Simulation summary

Task: estimate the r2SCAN meta-GGA result for Ti3NiRhIrGa3 (P-6).
Answer: interband ε2 at 0.5 eV 13, interband ε2 at 0.75 eV 28, interband ε2 at 1 eV 35, interband ε2 at 1.25 eV 40, interband ε2 at 1.5 eV 35 and interband ε2 at 2 eV 28

Task: estimate the r2SCAN+U shifted to the HSE06 gap result for Bi3CoO7 (Ama2).
Answer: calculated energy difference ΔE (absorption onset minus band gap) 0.05 eV, direct absorption onset at α = 10 μm⁻¹ 1.69 eV, absorption coefficient at 589 nm from direct transitions 7.3 per μm and ideal solar conversion efficiency of a 0.5 micron thick PV cell without phonon-assisted absorption 31.6 %

Task: estimate the r2SCAN meta-GGA result for TiTa2Te4 (C2/m).
Answer: bulk modulus B0 72 GPa

Q: What does r2SCAN+rVV10 give for CsZrSe2F (P21/m)?
A: The formation energy is -2.27 eV/atom.